Simulation summary

Crystal & Space group & Theory & Result \\
\hline
orthorhombic NpDyPo4 & Imm2 & r²SCAN+rVV10 & average Dy Bader charge 1.65 e; average Np Bader charge 1.50 e; average Po Bader charge -0.79 e \\
tetragonal InCu5 & P4/mmm & r2SCAN & absorptive part of the interband relative permittivity at 0.5 eV 82; absorptive part of the interband relative permittivity at 0.75 eV 21; absorptive part of the interband relative permittivity at 1 eV 14; absorptive part of the interband relative permittivity at 1.25 eV 8.4; absorptive part of the interband relative permittivity at 1.5 eV 5.7; absorptive part of the interband relative permittivity at 2 eV 7.4 \\
orthorhombic Hf2BC & Cmcm & r2SCAN & absorptive part of the interband relative permittivity at 0.5 eV 18; absorptive part of the interband relative permittivity at 0.75 eV 12; absorptive part of the interband relative permittivity at 1 eV 10; absorptive part of the interband relative permittivity at 1.25 eV 10; absorptive part of the interband relative permittivity at 1.5 eV 12; absorptive part of the interband relative permittivity at 2 eV 15 \\
trigonal PbLi2Cs3F9 & P-3m1 & HSE06 & calculated lowest direct bandgap 4.55 eV; calculated band-gap energy (incl. SOC) 4.49 eV; calculated Eg^dir (with SOC) 4.49 eV \\
orthorhombic LaB & Cmcm & r²SCAN+rVV10 & elastic stiffness C44 4.0 GPa; elastic stiffness C55 42.1 GPa; elastic stiffness C66 1.9 GPa \\
orthorhombic W4O14P & P212121 & r²SCAN+U & Vzz(P) -0.52 ×10²¹ V/m²; asymmetry parameter of the electric field gradient at P 0.53 \\
Ce3HfO7 & Cmcm & r²SCAN+U & net magnetization 0.18 μB per atom \\
triclinic PbAgF6 & P-1 & r2SCAN & Vzz(Ag) -21.7 ×10²¹ V/m²; asymmetry parameter of the electric field gradient at Ag 0.05; Vzz(Pb) -22.7 ×10²¹ V/m²; asymmetry parameter of the electric field gradient at Pb 0.11 \\